First-principles data

| formula | space group | functional | result |
|---|---|---|---|
| CuO | P42/mmc | r2SCAN | D(E) averaged from about 0.2 eV below to about 0.2 eV above EF 0.551 states/eV per atom; mean Fermi speed 2.978 10⁵ m/s |
| Pb5C4Ge | No. 156 | PBEsol | D(E) averaged from about 0.2 eV below to about 0.2 eV above EF 0.228 states/eV per atom |